crystal; symmetry; case; method; remark; result
TaNbW₂; No. 10; -; PBE; -; average DOS within approximately ±0.4 eV of the Fermi level 0.729 states/eV per atom
TiReS2Se2; Pm; -; TPSS; -; average DOS within approximately ±0.4 eV of the Fermi level 0.468 states/eV per atom
Mn₂CoNi; No. 47; -; AM05; -; "average DOS within approximately ±0.4 eV of the Fermi level 1.298 states/eV per atom; maximum spin magnetic moment on a single atom 2.148 μ_B"
Au₂CuSn₃; No. 8; biaxially strained by -1% in the (010) plane; PBEsol; doubtful; average DOS within approximately ±0.4 eV of the Fermi level 0.369 states/eV per atom
Nb₃VSe₈; No. 156; -; PBE; -; "average DOS within approximately ±0.4 eV of the Fermi level 0.637 states/eV per atom; electron spin polarization in an energy window around EF -6.78 %; maximum spin magnetic moment on a single atom 1.222 μ_B"
Ti2C; Fd-3m; -1% biaxial strain in the (001) plane; LDA; -; average DOS within approximately ±0.4 eV of the Fermi level 0.548 states/eV per atom
ScTiN₂; No. 164; -; PW91; -; average DOS within approximately ±0.4 eV of the Fermi level 0.261 states/eV per atom
NbAsP; No. 8; -2.25% strain along [010], no Poisson relaxation; PW91; -; average DOS within approximately ±0.4 eV of the Fermi level 0.152 states/eV per atom
Ga2PSb; R3m; -; PBEsol; -; average DOS within approximately ±0.4 eV of the Fermi level 0.064 states/eV per atom
NiAgIn₂; No. 10; -; LDA; -; average DOS within approximately ±0.4 eV of the Fermi level 0.375 states/eV per atom
Ti3CoNi4Si4; Pm; -; PBEsol; -; average DOS within approximately ±0.4 eV of the Fermi level 0.735 states/eV per atom
NbW₂MoSe₈; No. 156; biaxially strained by -2.4% in the (0001) plane; GFN1-xTB (tight binding); -; "average DOS within approximately ±0.4 eV of the Fermi level 0.317 states/eV per atom; elastic strain energy 11.59 meV/atom; ⟨σ∥⟩ (tension positive) -4.256 GPa"
Ti₃O₅; No. 12; -; SCAN; doubtful; average DOS within approximately ±0.4 eV of the Fermi level 0.387 states/eV per atom
CoNi₃Si₈; No. 65; -; PBEsol; -; average DOS within approximately ±0.4 eV of the Fermi level 0.193 states/eV per atom
WMoSi₄; No. 67; biaxially strained by +2% in the (010) plane; rVV10; -; average DOS within approximately ±0.4 eV of the Fermi level 0.123 states/eV per atom
GeSi₉C₂; No. 6; +2% strain along [100], no Poisson relaxation; PBEsol; -; "average DOS within approximately ±0.4 eV of the Fermi level 0.106 states/eV per atom; elastic strain energy 3.830 meV/atom; uniaxial stress (+ tensile, − compressive) 3.794 GPa"